DFT results

crystal & case & functional & remark & result \\
\hline
V_O near the Al2O3/GaN(0001) interface & 0.8 Å into the amorphous Al2O3 from interface 1, the Ga face, (0001), of GaN against Al2O3 & TASK & one site in one model; a metastable level in HSE06; a lower structure may be missing; the same calculation in HSE06 missed its lab check & E(+2/+1) − EV, with EV of GaN 1.90 eV \\
O vacancy with added H near the interface of SiO2 on the polar faces of GaN & 0.7 Å into the amorphous SiO2 from interface 1, the Ga face, (0001), of GaN against SiO2 & HISS & one site in one model; a metastable level in HSE06; includes a wider rearrangement of the stack; the same calculation in HSE06 missed its lab check & E(0/-1) − EV, with EV of GaN 2.88 eV \\